DFT results

## beta-Hg3K2Ge2S8, (10-1) surface plane, terminated by 2 S over 2 S and Ge
r2SCAN+rVV10 results
surface energy σ: 0.34 J m⁻²

## AuCa2Sb (space group Fm-3m), nitrogen at the antimony position (N_{Sb}), in the growth that favours it most
r2SCAN+rVV10 with HSE06 band edges results
formation energy at the VBM for charge state +2: 2.79 eV
formation energy at the VBM for charge state +1: 2.51 eV
formation energy at the VBM for charge state 0: 2.38 eV
formation energy at the VBM for charge state -1: 2.55 eV
formation energy at the VBM for charge state -4: 3.91 eV

## zinc-blende BN (space group F-43m), boron-vacancy-assisted migration of boron-site hafnium, charge state -2
HSE06 results
migration barrier for 3D diffusion: 5.21 eV

## LuxSc1−xVO4 (x = 0.625) (space group I41/amd), random solid solution
r2SCAN results
mixing energy: 4.2 meV per atom
interaction parameter Ω: 0.108 eV per shared site
ρ_calc: 5.40 g/cc
relative excess volume V^E/V_Vegard: 0.1 %

## Al2SrGe2 (space group P-3m1), (0001) surface plane, terminated by half a plane of Sr over Ge
r2SCAN results
surface energy σ: 1.01 J m⁻²

## HfZrO4 (space group Pc), F on O's site next to Y on Zr's site, an ordered alloy
HSE06 results
binding energy of the complex (> 0 is attractive) for (F_{O}-Y_{Zr})^{+1} from F_{O}^{+1} + Y_{Zr}^{0}: 0.28 eV
binding energy of the complex (> 0 is attractive) for (F_{O}-Y_{Zr})^{0} from F_{O}^{+1} + Y_{Zr}^{-1}: 0.40 eV
binding energy of the complex (> 0 is attractive) for (F_{O}-Y_{Zr})^{-2} from F_{O}^{-1} + Y_{Zr}^{-1}: 0.12 eV

## Sr3Sc2O6 (space group I4/mmm), Sr on Sc's site, in the growth that favours it most
r2SCAN with HSE06 band edges results
formation energy at the VBM for charge state +1: 1.88 eV
formation energy at the VBM for charge state 0: 2.53 eV
formation energy at the VBM for charge state -1: 3.37 eV

## Li3P7 (space group P212121), oxygen at the phosphorus position (O_{P}), site 4a at 0.03 0.93 0.23, in the growth that favours it most
r2SCAN with HSE06 band edges results
formation energy at the VBM for charge state +1: 1.47 eV
formation energy at the VBM for charge state 0: 2.44 eV
formation energy at the VBM for charge state -1: 3.44 eV

## WOF3 (space group P212121), (101) surface plane, terminated by F over half a plane of F, F, F and W
r2SCAN+U results
calculated band gap at the surface: 0.42 eV

## NiAs-type SnCu (space group P63/mmc), neutral missing copper atom (v_{Cu}), Cu-rich
r2SCAN results
formation energy without structural relaxation: 0.63 eV
change in total magnetic moment: 0.0 μ_B

## CoMnY2Si2C (space group Cm), (100) surface plane, terminated by half a plane of Y over C, Y and Si and, on the other side, terminated by half a plane of Y over Si
r2SCAN results
averaged surface energy E_surf: 1.97 J m⁻²
mean tensile surface stress τ (in-plane average): 0.9 N/m

## 4H-SiC, phosphorus–oxygen complex (P_{Si}–O_{C})
r2SCAN results
binding energy of the complex (> 0 is attractive) for (O_{C}-P_{Si})^{+3} from O_{C}^{+2} + P_{Si}^{+1}: -1.57 eV
binding energy of the complex (> 0 is attractive) for (O_{C}-P_{Si})^{+2} from O_{C}^{+1} + P_{Si}^{+1}: 0.22 eV
binding energy of the complex (> 0 is attractive) for (O_{C}-P_{Si})^{+1} from O_{C}^{0} + P_{Si}^{+1}: 1.57 eV

## zinc-blende ZnSe (space group F-43m), vacancy–chlorine complex (v_{Se}–Cl_{Se})
r2SCAN results
binding energy of the complex (> 0 is attractive) for (Cl_{Se}-v_{Se})^{+3} from Cl_{Se}^{+1} + v_{Se}^{+2}: -0.70 eV

## orthorhombic PbO, promethium at the lead position (Pm_{Pb})
r2SCAN+rVV10 with HSE06 band edges results
remark: 4f levels left out
(+1/0) CTL above the VBM: 2.95 eV
(+1/0) CTL below the CBM: 0.01 eV

## MgNi2O4 (space group I41/a), neutral O vacancy, O-rich
r2SCAN+U results
change in total magnetic moment: 2 μ_B

## CaF2 (space group Fm-3m), vacancy–lanthanum complex (v_{Ca}–La_{Ca})
HSE06 results
remark: the host may rearrange around La_Ca–v_Ca(+2); a lower state of La_Ca–v_Ca(+2) may be missing
net magnetic moment of the defect with charge +2: 1 μ_B

## Sb16Te3 (space group R-3m), (10-119) surface plane, terminated by Sb16Te3 over Sb16Te3
r2SCAN+rVV10 results
direction-averaged surface stress (tensile positive): 0.0 N/m

## Ga3Ir (space group P42/mnm), (111) surface plane, terminated by Ga over half a plane of Ga and 2 Ga, from the bulk band edges
HSE06 results
CBM depth below vacuum: 4.26 eV

## LiCl·H2O (space group Cmcm), interstitial oxygen (O_{i})
r2SCAN with HSE06 band edges results
number of unpaired electrons in the +2 charge state: 0.00
number of unpaired electrons in the +1 charge state: 1
number of unpaired electrons in the 0 charge state: 0.00
number of unpaired electrons in the -2 charge state: 0.00

## Bi3Co (space group P21/c), neutral missing cobalt atom (v_{Co}), Co-rich
r2SCAN+rVV10 results
formation energy without structural relaxation: 0.04 eV
change in total magnetic moment: 0.5 μ_B

## high-temperature clinoenstatite (MgSiO3), nitrogen at the oxygen position (N_{O}), site 8f at 0.15 0.47 0.88, in the growth that favours it most
r2SCAN with HSE06 band edges results
formation energy at the VBM for charge state +1: 1.25 eV
formation energy at the VBM for charge state 0: 2.20 eV
formation energy at the VBM for charge state -1: 4.98 eV

## Si2N2O (space group Cmc21), O on N's site next to a vacancy of N
r2SCAN results
metastable (+2/+1) CTL above the VBM: 1.33 eV
metastable (+1/0) CTL above the VBM: 1.27 eV

## double perovskite LuBa2SbO6, (110) surface plane, terminated by 2 O over Ba2LuSbO2
r2SCAN results
position of filled surface states above the valence band edge: 0.67 eV
onset of empty surface states below the bulk CB edge: 1.12 eV
direction-averaged surface stress (tensile positive): -0.2 N/m

## DyRbO2 (space group R-3m), interstitial oxygen (O_{i}), in the growth that favours it most
r2SCAN with HSE06 band edges results
remark: further charges may be stable
formation energy at the VBM for charge state +2: 1.52 eV
formation energy at the VBM for charge state +1: 1.21 eV
formation energy at the VBM for charge state 0: 2.11 eV
formation energy at the VBM for charge state -1: 5.31 eV
formation energy at the VBM for charge state -2: 8.46 eV

## Fe2GeO5 (space group P-1), (001) surface, ending in 2 O over Fe and O, from the bulk band edges
r2SCAN+U results
ionisation energy: 7.15 eV

## bixbyite In2O3 (space group Ia-3), fluorine interstitial migration, charge state -1
r2SCAN results
migration barrier for 3D diffusion: 1.77 eV

## MgSrB2O5 (space group P21/c), missing boron atom (v_{B}), site 4e at 0.18 0.09 0.43
r2SCAN with HSE06 band edges results
photoluminescence linewidth at 300 K for recombination of a valence-band hole with the defect in charge state -2: 0.89 eV

## CaSeO4 (space group I41/a), interstitial H
HSE06 results
remark: further charges may be stable
(+1/-1) CTL above the VBM: 3.42 eV
(+1/-1) CTL below the CBM: 2.36 eV

## Ni1−xPdx (x = 0.254) (space group Fm-3m), random solid solution
r2SCAN results
mean separation between nearest-neighbor nickel atoms: 2.53 angstrom
mean separation between nearest-neighbor nickel and palladium atoms: 2.58 angstrom
mean separation between nearest-neighbor palladium atoms: 2.66 angstrom

## diamond cubic Si, antimony–aluminum complex (Sb_{Si}–Al_{Si})
HSE06 results
binding energy of the complex (> 0 is attractive) for Fermi level at the valence band maximum: 0.65 eV
binding energy of the complex (> 0 is attractive) for Fermi level in the middle of the gap: 0.65 eV
binding energy of the complex (> 0 is attractive) for Fermi level at the conduction band minimum: 0.65 eV
binding energy of the complex (> 0 is attractive) for neutral defects: 1.79 eV

## BeAg2SiS4 (space group I-4), missing silicon atom (v_{Si})
r2SCAN with HSE06 band edges results
remark: further charges may be stable
(+2/+1) CTL above the VBM: 0.71 eV
(+2/+1) CTL below the CBM: 2.67 eV
(+1/0) CTL above the VBM: 0.90 eV
(+1/0) CTL below the CBM: 2.49 eV
(0/-2) CTL above the VBM: 1.43 eV
(0/-2) CTL below the CBM: 1.95 eV

## TaInSe2 (space group P-6m2), (10-10) surface plane, terminated by Ta over InSe2
r2SCAN results
E_vac − EF: 4.46 eV